Calculated properties

We ran r²SCAN on an O atom (bonded to 1 In and 2 Ga; 3.22 Å from the defect) at an O vacancy holding one H (charge -1; as H on metal; the missing O was bonded to 1 In, 1 Ga and 1 Zn; nearest metals Zn at 1.6 Å, Ga at 2.1 Å, In at 2.7 Å, In at 3.6 Å and In at 3.7 Å) in amorphous InGaZnO4 of low density (5.24 g/cm³) (remark: such values missed their lab check; a learned potential made the glass; metals trap two of the electrons, and in HSE06 such forms are almost never as stable as charge +1; includes a lasting rearrangement of the glass) and found that its quadrupole coupling C_Q of ¹⁷O is -3.64 MHz and its field-gradient asymmetry η is 0.73.

When the band of the Si-H stretch of SiH2 bonded to two O (2 modes per cell) at the reacting site after the step O-H* + O-SiH3* → (O)2SiH2* + H2 (earlier: SiH3(NiPr2) binds at O-H and loses NiPr2 as HNiPr2) on amorphous SiO$_{2}$ surface carrying 4.1 × 10¹⁴ OH/cm² (supercell cross-section 1.5 nm²) is calculated with r2SCAN+rVV10 (remark: such values missed their lab check in r2SCAN+rVV10; one small patch, and a learned potential made the glass; the product may have lower forms), the harmonic wavenumber of the band's lowest mode is 2283 cm-1, the harmonic wavenumber of the band's highest mode is 2293 cm-1, the harmonic wavenumber (as seen by a field normal to the surface) is 2284 cm-1 and the harmonic wavenumber (as seen by a field parallel to the surface) is 2293 cm-1.

We ran optB88-vdW//r2SCAN+rVV10 on the reaction HfCp2Cl2 → Hf(C5H5)2Cl* + Cl* (HfCp2Cl2 = dichlorobis(cyclopentadienyl)hafnium) on non-crystalline HfO$_{2}$ with 6.7 surface OH groups per square nanometer (simulation cell cross-section 1.19 nm²) (remark: not checked against measurements; one patch of a glass that a learned potential made) and found that its reaction energy (from the separated reactants to the adsorbed products) is -1.39 eV.